Calculated properties

* Ba2LaSbO6 (C2/m): PBEsol ΔHf -2.7 eV atom⁻¹
* ordered Zr0.25Hf0.75O2 (C2/m): revPBE (remark: doubtful: it includes the strain energy of another functional's geometry) ΔHf -3.3 eV atom⁻¹
* ordered Sn0.2Ge1.2Si1.6Pb (Pm): LDA (remark: doubtful: it includes the strain energy of another functional's geometry) ΔHf 0.3 eV atom⁻¹
* Na5InS4 (P21/m): PBEsol ΔHf -1.0 eV atom⁻¹
* ordered Zr0.5Ti0.5O2 (C2/m): PBE ΔHf -3.2 eV atom⁻¹ [expt.: ZrTiO4 (Pbcn): formation enthalpy = -2024.1 kJ/mol (298 K)]
* Ba2TiSnO6 (P4mm): RPBE (remark: doubtful: it includes the strain energy of another functional's geometry) ΔHf -2.4 eV atom⁻¹
* BaCuZnAs2 (I-4m2): LDA (remark: doubtful: it includes the strain energy of another functional's geometry) ΔHf -0.6 eV atom⁻¹
* InAlO3 (R32): PBEsol ΔHf -2.3 eV atom⁻¹
* InGaPSb (Pmc21): PBEsol ΔHf -0.2 eV atom⁻¹
* ordered Ga0.5Al0.5P0.5Sb0.5 (R3m): WC (remark: doubtful: it includes the strain energy of another functional's geometry) ΔHf -0.2 eV atom⁻¹
* TiTaSi4 (F222): r²SCAN ΔHf -0.5 eV atom⁻¹
* CrTaC2 (P-6): r2SCAN+rVV10 ΔHf 0.2 eV atom⁻¹
* TiSn2S3Se3, sheet: r²SCAN ΔHf -0.7 eV atom⁻¹
* WMoSi4 (C2/m): PBEsol ΔHf -0.5 eV atom⁻¹
* wurtzite ZnS (P63mc): PBE (remark: doubtful: it includes the strain energy of another functional's geometry) ΔHf -0.8 eV atom⁻¹ [expt.: ZnS (β, F-43m): formation enthalpy = -203 kJ/mol]
* RbTiPBr2 (P-6m2): PBEsol ΔHf -1.1 eV atom⁻¹
* Ag12Sn3Sb (Pmm2): AM05 (remark: doubtful: it includes the strain energy of another functional's geometry) ΔHf 0.0 eV atom⁻¹
* ordered W0.5Mo0.5S1.25Se0.75 (Cm), atomically thin sheet, 1L nanosheet: r2SCAN+D3(BJ) ΔHf -0.8 eV atom⁻¹
* ordered BiSbTe2.5Se0.5 (Cm): PBE ΔHf -0.2 eV atom⁻¹
* W2Cr5 (C2/m): SevenNet-0 (machine-learned potential) ΔHf 0.0 eV atom⁻¹
* In4Al2PAs5 (Cm): PW91 (remark: doubtful: it includes the strain energy of another functional's geometry) ΔHf -0.3 eV atom⁻¹
* Sc3AlInN5 (Imm2): PBE (remark: doubtful: it includes the strain energy of another functional's geometry) ΔHf -1.3 eV atom⁻¹
* GeHf2O6 (C222): MACE-MPA-0 (machine-learned potential) ΔHf -2.9 eV atom⁻¹
* Ta2Mo2O11 (R-3m): PBE (remark: doubtful: it includes the strain energy of another functional's geometry) ΔHf -2.4 eV atom⁻¹